## Sr2LaZn2As4 (C2/m)
r2SCAN+rVV10 results
interband ε2 (3 eV): 13
interband ε2 (5 eV): 9.3

## MgIn₅ (Cmmm)
r2SCAN results
interband ε2 (3 eV): 3.8
interband ε2 (5 eV): 0.83

## face-centered cubic Y
r2SCAN results
interband ε2 (0.5 eV): 34
interband ε2 (0.75 eV): 30
interband ε2 (1 eV): 25
interband ε2 (1.25 eV): 28
interband ε2 (1.5 eV): 20
interband ε2 (2 eV): 16

## CaCo₂C₂ (I4/mmm)
r2SCAN results
interband ε2 (0.5 eV): 17
interband ε2 (0.75 eV): 16
interband ε2 (1 eV): 15
interband ε2 (1.25 eV): 14
interband ε2 (1.5 eV): 13
interband ε2 (2 eV): 19

## Ba₂LaIn₂Bi₄ (C2/m)
r2SCAN+rVV10 results
interband ε2 (3 eV): 17
interband ε2 (5 eV): 6.7

## KPtF₆ (R3̄)
r2SCAN results
interband ε2 (3 eV): 1.1
interband ε2 (5 eV): 0.00

## La₅Ru₂Pt₂ (Cmce)
r2SCAN results
interband ε2 (0.5 eV): 66
interband ε2 (0.75 eV): 55
interband ε2 (1 eV): 46
interband ε2 (1.25 eV): 40
interband ε2 (1.5 eV): 35
interband ε2 (2 eV): 27

## Bi₂Cu₂ScO₄S₂ (I4/mmm)
r2SCAN+rVV10 results
interband ε2 (3 eV): 2.0
interband ε2 (5 eV): 6.1

## YNiIn₅ (P4/mmm)
r2SCAN results
interband ε2 (3 eV): 16
interband ε2 (5 eV): 6.4

## SrAg₆Sb₂ (P4/mmm)
r2SCAN results
interband ε2 (3 eV): 11
interband ε2 (5 eV): 4.6

## BaNiCuGe (R3m)
r2SCAN results
interband ε2 (3 eV): 6.4
interband ε2 (5 eV): 5.9

## HfTiCSb (P3̄m1)
r2SCAN results
interband ε2 (3 eV): 12
interband ε2 (5 eV): 13